First-principles data

Q: What does HSE06-D3(BJ)//r2SCAN+rVV10 give for the reaction Zr* + 2 Al(C2H5)3(g) → [2 Al in Zr's place, with 2 C2H5 adsorbed]* + Zr(C2H5)4(g) at a top Zr atom (originally bonded to 6 O) on clean monoclinic ZrO2(-111) surface (1.33 nm² cell) (remark: not checked against measurements; a state may be metastable)?
A: The reaction energy of the conversion is -0.85 eV.

Task: estimate the RPBE//r2SCAN+rVV10 result for the reaction Si* + 2 AlCl3(g) → [2 Al in Si's place, with 2 Cl adsorbed]* + SiCl4(g) at a top Si atom (originally bonded to 4 O) on a-SiO2, 1.4 free OH per square nanometre (1.45 nm² cell) (remark: not checked against measurements; a state may be metastable; another Si also takes a fifth neighbour, which the equation doesn't show; one patch of a glass that a learned potential made; the site is in a strained three-membered ring; the surface is metastable, as it has a lower form).
Answer: reaction energy of the conversion -1.28 eV